With PBEsol, we obtain for Bi8O8SeTe3 (C2/m) an average distance between Se and its 20 nearest neighbours of 3.610 Å and an average distance between Te and its 20 nearest neighbours of 3.617 Å.